DFT results

DFT (PBEsol) run on perovskite SrZrO3 with 1 Y_Zr and 1 Nb_Zr substitutions in 8 formula units, stress-free P-1 cell, most stable atomic arrangement found (remark: not checked against measurements) finished: softest optical mode frequency at Γ (40 atoms per cell, LO-TO splitting not included) = 63 cm⁻¹, highest zone-centre optical phonon frequency in the 40-atom cell without LO-TO splitting = 774 cm⁻¹
DFT (PBEsol) run on anatase TiO2 co-doped with 1 La and 1 V on Ti sites per 16 formula units, most favorable arrangement found, P1 symmetry, no external stress (remark: not checked against measurements) finished: softest optical mode frequency at Γ (48 atoms per cell, LO-TO splitting not included) = 55 cm⁻¹, highest zone-centre optical phonon frequency in the 48-atom cell without LO-TO splitting = 986 cm⁻¹
DFT (PBEsol) run on a (100) superlattice of anatase TiO2 and GeO2, 2 and 1 cation planes in turn, stress-free, space group Imma (remark: not checked against measurements) finished: softest optical mode frequency at Γ (36 atoms per cell, LO-TO splitting not included) = 104 cm⁻¹, highest zone-centre optical phonon frequency in the 36-atom cell without LO-TO splitting = 810 cm⁻¹
DFT (PBEsol) run on a (100) superlattice of anatase TiO2 and HfO2, 2 and 1 cation planes in turn, stress-free, space group Imma (remark: not checked against measurements; functionals give different space groups) finished: softest optical mode frequency at Γ (36 atoms per cell, LO-TO splitting not included) = 44 cm⁻¹, highest zone-centre optical phonon frequency in the 36-atom cell without LO-TO splitting = 876 cm⁻¹
DFT (PBEsol) run on BaZrO3 perovskite containing 1 zirconium vacancy and 2 oxygen vacancies per 8 formula units, lowest in energy of the configurations tested, no applied stress, space group Pm (remark: not checked against measurements; its symmetry isn't settled) finished: softest optical mode frequency at Γ (37 atoms per cell, LO-TO splitting not included) = 17 cm⁻¹, highest zone-centre optical phonon frequency in the 37-atom cell without LO-TO splitting = 782 cm⁻¹
DFT (PBEsol) run on perovskite-type SrZrO3/BaZrO3 superlattice with (110) interfaces, P42/nmc phase, 1/1 cation-layer periodicity, no external stress (remark: not checked against measurements; its symmetry isn't settled; a negative frequency is imaginary) finished: softest optical mode frequency at Γ (40 atoms per cell, LO-TO splitting not included) = -9 cm⁻¹, highest zone-centre optical phonon frequency in the 40-atom cell without LO-TO splitting = 780 cm⁻¹
DFT (PBEsol) run on anatase TiO2 supercell of 16 formula units with 1 Lu substituting for Ti and 1 F for O, lowest in energy of the configurations tested, no applied stress, space group Pm (remark: not checked against measurements) finished: softest optical mode frequency at Γ (48 atoms per cell, LO-TO splitting not included) = 55 cm⁻¹, highest zone-centre optical phonon frequency in the 48-atom cell without LO-TO splitting = 828 cm⁻¹
DFT (PBEsol) run on CaTiO3 perovskite with 2 Bi on Ca sites and 1 calcium vacancy per 8 f.u., lowest in energy of the configurations tested, no applied stress, space group Pm (remark: not checked against measurements) finished: softest optical mode frequency at Γ (39 atoms per cell, LO-TO splitting not included) = 57 cm⁻¹, highest zone-centre optical phonon frequency in the 39-atom cell without LO-TO splitting = 805 cm⁻¹
DFT (PBEsol) run on CaTiO3 in the perovskite structure with 4 La and 4 Sc substituting for Ca and Ti, respectively, per 8 f.u., single quasirandom supercell with P1 symmetry at zero stress (remark: not checked against measurements) finished: softest optical mode frequency at Γ (40 atoms per cell, LO-TO splitting not included) = 72 cm⁻¹, highest zone-centre optical phonon frequency in the 40-atom cell without LO-TO splitting = 747 cm⁻¹
DFT (PBEsol) run on perovskite SrZrO3 with 6 Zr replaced by Sn in a supercell of 8 formula units, one special quasirandom structure, stress-free, space group P21/m (remark: not checked against measurements) finished: softest optical mode frequency at Γ (40 atoms per cell, LO-TO splitting not included) = 69 cm⁻¹, highest zone-centre optical phonon frequency in the 40-atom cell without LO-TO splitting = 770 cm⁻¹